First-principles data

In₂HgS₄ thiospinel by HSE06 with spin-orbit coupling → E_g,dir − E_g (HSE06+SOC) 0.24 eV, HSE06 energy gap without minus with spin-orbit interaction 0.00 eV
GaAgS₂ (space group No. 156) by HSE06 with spin-orbit coupling → E_g,dir − E_g (HSE06+SOC) 0.31 eV, HSE06 energy gap without minus with spin-orbit interaction 0.01 eV
In₄AsP₃ (space group No. 38) by HSE06 with spin-orbit coupling → E_g,dir − E_g (HSE06+SOC) 0.00 eV, HSE06 energy gap without minus with spin-orbit interaction 0.06 eV
Na₂KSb (space group No. 225) by HSE06 with spin-orbit coupling → E_g,dir − E_g (HSE06+SOC) 0.00 eV, HSE06 energy gap without minus with spin-orbit interaction 0.19 eV
ZnHg₃S₄ (space group No. 215) by HSE06 with spin-orbit coupling → E_g,dir − E_g (HSE06+SOC) 0.00 eV, HSE06 energy gap without minus with spin-orbit interaction 0.01 eV
YAsTe (space group No. 62) by HSE06 with spin-orbit coupling → E_g,dir − E_g (HSE06+SOC) 0.02 eV, HSE06 energy gap without minus with spin-orbit interaction 0.05 eV
α-GeTe by HSE06 with spin-orbit coupling → E_g,dir − E_g (HSE06+SOC) 0.30 eV, HSE06 energy gap without minus with spin-orbit interaction 0.13 eV
Bi₂AsS₂ (space group No. 12) by HSE06 with spin-orbit coupling → E_g,dir − E_g (HSE06+SOC) 0.00 eV, HSE06 energy gap without minus with spin-orbit interaction 0.56 eV
In₂AgAsSe₂ (space group No. 119) by HSE06 with spin-orbit coupling → E_g,dir − E_g (HSE06+SOC) 0.00 eV, HSE06 energy gap without minus with spin-orbit interaction 0.09 eV
InZn₂AgS₄ (space group No. 121) by HSE06 with spin-orbit coupling → E_g,dir − E_g (HSE06+SOC) 0.00 eV, HSE06 energy gap without minus with spin-orbit interaction 0.01 eV
Cu2TiTe3 (space group C2/m) by HSE06 with spin-orbit coupling → E_g,dir − E_g (HSE06+SOC) 0.17 eV, HSE06 energy gap without minus with spin-orbit interaction 0.08 eV
Bi₄As₂S₃ (space group No. 164) by HSE06 with spin-orbit coupling → E_g,dir − E_g (HSE06+SOC) 0.20 eV, HSE06 energy gap without minus with spin-orbit interaction 0.83 eV
Al₄GaSb₅ (space group No. 44) by HSE06 with spin-orbit coupling → E_g,dir − E_g (HSE06+SOC) 0.25 eV, HSE06 energy gap without minus with spin-orbit interaction 0.23 eV
Sc2Te3 (space group Fddd) by HSE06 with spin-orbit coupling → E_g,dir − E_g (HSE06+SOC) 0.00 eV, HSE06 energy gap without minus with spin-orbit interaction 0.35 eV
Bi₃AsTe₆ (space group No. 160) by HSE06 with spin-orbit coupling → E_g,dir − E_g (HSE06+SOC) 0.08 eV, HSE06 energy gap without minus with spin-orbit interaction 0.58 eV
ecandrewsite (TiZnO₃) by HSE06 with spin-orbit coupling → E_g,dir − E_g (HSE06+SOC) 0.02 eV, HSE06 energy gap without minus with spin-orbit interaction 0.00 eV
CuAg₂PTe₄ (space group No. 82) by HSE06 with spin-orbit coupling → E_g,dir − E_g (HSE06+SOC) 0.02 eV, HSE06 energy gap without minus with spin-orbit interaction 0.16 eV
Sn₃Te₂Se (space group No. 164) by HSE06 with spin-orbit coupling → E_g,dir − E_g (HSE06+SOC) 0.01 eV, HSE06 energy gap without minus with spin-orbit interaction -0.10 eV
ZnIn2SnP4 (space group I-42m) by HSE06 with spin-orbit coupling → E_g,dir − E_g (HSE06+SOC) 0.00 eV, HSE06 energy gap without minus with spin-orbit interaction 0.03 eV
SiSeS (space group No. 14) by HSE06 with spin-orbit coupling → E_g,dir − E_g (HSE06+SOC) 0.02 eV, HSE06 energy gap without minus with spin-orbit interaction 0.01 eV
Ga₂Ag₂SeS₃ (space group No. 5) by HSE06 with spin-orbit coupling → E_g,dir − E_g (HSE06+SOC) 0.00 eV, HSE06 energy gap without minus with spin-orbit interaction 0.01 eV
BiCuOSe (space group P4/nmm) by HSE06 with spin-orbit coupling → E_g,dir − E_g (HSE06+SOC) 0.03 eV, HSE06 energy gap without minus with spin-orbit interaction 0.42 eV
CdS₂O₇ (space group No. 14) by HSE06 with spin-orbit coupling → E_g,dir − E_g (HSE06+SOC) 0.02 eV, HSE06 energy gap without minus with spin-orbit interaction 0.00 eV
Ga₂BaI₆ (space group No. 146) by HSE06 with spin-orbit coupling → E_g,dir − E_g (HSE06+SOC) 0.09 eV, HSE06 energy gap without minus with spin-orbit interaction 0.12 eV
AuK₂Sb (space group No. 63) by HSE06 with spin-orbit coupling → E_g,dir − E_g (HSE06+SOC) 0.12 eV, HSE06 energy gap without minus with spin-orbit interaction 0.09 eV
CdMgSi₂P₄ (space group No. 82) by HSE06 with spin-orbit coupling → E_g,dir − E_g (HSE06+SOC) 0.00 eV, HSE06 energy gap without minus with spin-orbit interaction 0.00 eV
galena (PbS) by HSE06 with spin-orbit coupling → E_g,dir − E_g (HSE06+SOC) 0.00 eV, HSE06 energy gap without minus with spin-orbit interaction 0.51 eV
BiYTe₃ (space group No. 160) by HSE06 with spin-orbit coupling → E_g,dir − E_g (HSE06+SOC) 0.00 eV, HSE06 energy gap without minus with spin-orbit interaction 1.28 eV
ZnBaO₂ (space group No. 152) by HSE06 with spin-orbit coupling → E_g,dir − E_g (HSE06+SOC) 0.02 eV, HSE06 energy gap without minus with spin-orbit interaction 0.01 eV
Bi3O2Se3 (space group I4/mmm) by HSE06 with spin-orbit coupling → E_g,dir − E_g (HSE06+SOC) 0.00 eV, HSE06 energy gap without minus with spin-orbit interaction 0.51 eV